At the DFT (PBEsol) level, the (10-10) Ga3Ir2Mg3Rh surface in P-62m (slab thickness = 12.6 Å) shows a work function φ of 4.28 eV.